{"compound": "zinc-blende InAs", "space_group": "F-43m", "system": "Sr on In's site", "method": "r2SCAN+rVV10", "distance from the Sr atom to its nearest neighbour, As (charge 0) [Å]": 2.88, "displacement of the Sr atom from the lattice site (charge 0) [Å]": 1.12, "distance from the Sr atom to its nearest neighbour, As (charge -1) [Å]": 2.90, "displacement of the Sr atom from the lattice site (charge -1) [Å]": 0.98}